Computed values

crystal & space group & functional & net magnetic moment [μB/atom] \\
\hline
LiSrP & Pnma & r2SCAN & 0.00 \\